r²SCAN with HSE06 band edges run on beta-silicon nitride, Bi atom occupying a Si lattice site (Bi(Si)), under the most favourable growth conditions for the dopant, Δμ_Bi = 0 eV and Δμ_Si = -1.6 eV relative to the elemental phases (remark: not converged with the cell's size; not checked against measurements) finished: energy of formation for net charge +1 with the electron chemical potential at the VBM = 5.03 eV, energy of formation for net charge 0 with the electron chemical potential at the VBM = 6.90 eV, energy of formation for net charge -1 with the electron chemical potential at the VBM = 8.81 eV, energy of formation for net charge -2 with the electron chemical potential at the VBM = 13.66 eV, midgap formation energy = 5.93 eV